Simulation summary

We ran PET-OMat-S (machine-learned potential) on MgAlPO5 (No. 14) (+2.25% shear strain between [010] and [001]) and found that its lowest optical phonon frequency at Γ (imaginary shown as negative) is 81.76 1/cm.
When ScIn2BN4 (No. 156) is calculated with MACE-MPA-0 (machine-learned potential), the lowest optical phonon frequency at Γ (imaginary shown as negative) is -225.4 1/cm.
When K2NiF4-type Ba2PbO4 is calculated with PET-OMAD-S (machine-learned potential), the lowest optical phonon frequency at Γ (imaginary shown as negative) is 58.22 1/cm.
We ran GGA-PBEsol on GaBAsSb (No. 160) and found that its lowest optical phonon frequency at Γ (imaginary shown as negative) is 33.04 1/cm.
When MgZnO2 (No. 115) (+1.5% biaxial strain in the (001) plane, other dimensions held) is calculated with GGA-PBE, the lowest optical phonon frequency at Γ (imaginary shown as negative) is 185.6 1/cm and the ⟨ε∞⟩ is 3.825.
We ran Stillinger-Weber (force field) on Hg4SSe2Te (No. 8) and found that its lowest optical phonon frequency at Γ (imaginary shown as negative) is 43.41 1/cm.
We ran PET-MAD-S 1.6 (machine-learned potential) on GaAlSb2 (R3m) (+1.5% biaxial strain in the (0001) plane) and found that its lowest optical phonon frequency at Γ (imaginary shown as negative) is 45.98 1/cm.
When Pb3Si3N8 (No. 5) is calculated with PET-OMat-S (machine-learned potential), the lowest optical phonon frequency at Γ (imaginary shown as negative) is 61.79 1/cm.
We ran GGA-PBEsol on NbZrN2 (No. 187) and found that its lowest optical phonon frequency at Γ (imaginary shown as negative) is 167.4 1/cm.
When PdBi (No. 194) is calculated with GGA-PBEsol, the lowest optical phonon frequency at Γ (imaginary shown as negative) is 91.59 1/cm.
We ran MACE-MPA-0 (machine-learned potential) on Pb2BiPO6 (No. 123) and found that its lowest optical phonon frequency at Γ (imaginary shown as negative) is -574.6 1/cm.
When WNbO4 (No. 47) is calculated with CHGNet 0.3.0 (machine-learned potential) (remark: doubtful: it relaxed to a cell whose proportions differ from the given one's by over 8%), the lowest optical phonon frequency at Γ (imaginary shown as negative) is -25.76 1/cm.
When TiCoAgAl (No. 99) (-3.6% biaxial strain in the (001) plane, other dimensions held) is calculated with EAM (force field) (remark: doubtful: it relaxed to a cell whose proportions differ from the given one's by over 8%), the lowest optical phonon frequency at Γ (imaginary shown as negative) is 101.6 1/cm.
We ran PET-OMat-S (machine-learned potential) on nickeline (NiAs) (+2% biaxial strain in the (10-10) plane) and found that its lowest optical phonon frequency at Γ (imaginary shown as negative) is 111.6 1/cm.
We ran GGA-PBE on RuPd (No. 123) and found that its lowest optical phonon frequency at Γ (imaginary shown as negative) is 154.6 1/cm.
We ran PBEsol+D3(BJ) on LaBi2O4Cl (P4/mmm) (+2.25% shear strain between [110] and [001]) and found that its lowest optical phonon frequency at Γ (imaginary shown as negative) is 54.97 1/cm.
We ran GFN1-xTB (tight binding) on tungstenite (WS2) (No. 194) (-1.5% uniaxial strain along [11-20]) (remark: doubtful: it relaxed to a cell whose proportions differ from the given one's by over 8%) and found that its lowest optical phonon frequency at Γ (imaginary shown as negative) is 22.32 1/cm.
We ran r2SCAN+rVV10 on GeSn2N4 (No. 122) (at 8 GPa) and found that its lowest optical phonon frequency at Γ (imaginary shown as negative) is 93.98 1/cm.
We ran GGA-PBEsol on Mg2SSe (No. 115) and found that its lowest optical phonon frequency at Γ (imaginary shown as negative) is 96.63 1/cm.
When ZrSi5C6 (No. 156) is calculated with GGA-PBE, the lowest optical phonon frequency at Γ (imaginary shown as negative) is 16.52 1/cm.
We ran GGA-PBEsol on AgIn (No. 12) (-3.6% biaxial strain in the (001) plane) and found that its lowest optical phonon frequency at Γ (imaginary shown as negative) is 61.27 1/cm.
When hexagonal CsMgCl3 (No. 194) (+0.5% biaxial strain in the (0001) plane) is calculated with GGA-PBE, the lowest optical phonon frequency at Γ (imaginary shown as negative) is 28.97 1/cm and the ⟨ε∞⟩ is 2.607.
We ran GGA-PBE on GaAl3N4 (No. 215) and found that its lowest optical phonon frequency at Γ (imaginary shown as negative) is 241.6 1/cm.
When Ga5AlN4P2 (No. 156) is calculated with PET-MAD-S 1.6 (machine-learned potential), the lowest optical phonon frequency at Γ (imaginary shown as negative) is 56.82 1/cm.